Computed values

According to r2SCANh, SmLiO2 (Pnma) has a volume of 13.3 Å³/atom. According to r2SCAN+U+rVV10, GaGeF7 (P2_1/c) (spin-paired calculation) has a volume of 11.2 Å³/atom.